Simulation summary

H-covered diamond(111), neutral P atom on C's site, 0.88 nm² cell by RPBE//r²SCAN+rVV10 (remark: r2SCAN+rVV10 missed its lab check; a carrier lies partly on the slab's underside; a state is metallic, and so sensitive to the k-mesh) → segregation energy from the eighth atomic layer to the top atomic layer (negative if favourable) -1.88 eV, segregation energy from the eighth atomic layer to the second atomic layer (negative if favourable) -0.91 eV, segregation energy from the eighth atomic layer to the third atomic layer (negative if favourable) -0.29 eV, segregation energy from the eighth atomic layer to the fourth atomic layer (negative if favourable) -0.12 eV, segregation energy from the eighth atomic layer to the top atomic layer, with that site's H gone to the gas as ½ H2 (negative if favourable) -3.91 eV